First-principles data

a freestanding HfO$_{2}$ membrane with ($\bar{1}$11) faces and 5 cation layers, derived from the monoclinic P21/c polymorph (biaxially strained by +1.5%, no adsorbates) was studied in r2SCAN+rVV10 (remark: not checked against measurements), where its in-plane stress along the 6.79 Å cell edge in the bulk crystal at the same strain (tensile positive) equals 5.65 GPa, its in-plane normal stress of the equally strained bulk transverse to the 6.79 Å lattice vector (positive in tension) equals 6.77 GPa, its σ$_{12}$ magnitude for bulk material strained to match the film (axis 1 along the 6.79 Å cell edge, axis 2 in-plane) equals 0.75 GPa, its tensile surface stress along the 6.79 Å in-plane lattice vector (compression negative) equals 4.17 N/m, its surface stress τ transverse to the 6.79 Å unit-cell edge (τ > 0 tensile) equals 2.42 N/m and its absolute shear surface stress along the 6.79 Å lattice vector equals 0.03 N/m.